Simulation summary

Ca19In8N7 in Fm-3m, (100) surface, ending in 5 Ca over In4N
functional: r2SCAN meta-GGA
work function: 3.03 eV

AlB2-type TaB2 in P6/mmm, (0001) surface, ending in 2 B over Ta
functional: r2SCAN meta-GGA
work function: 6.22 eV
measured: TaB2 (P6/mmm): work function = 4.06 eV (extrapolated to 0 K from linear high-temperature dependence)